DFT (r2SCAN) predicts that a neutral S antisite on the Rh site in cubic Bi2Rh3S2 in I2_13 (periodic cell with 28 atoms) has a density of states within about 0.4 eV of the Fermi level of 0.441 states/eV per atom.

DFT (r2SCAN) predicts that monoclinic Al2La2SrGe4 in Cm has a density of states within about 0.4 eV of the Fermi level of 0.443 states/eV per atom and an energy of mixing from Sr3Al2Ge4 and La3Al2Ge4 in the C2/m structure of 30.59 meV/atom.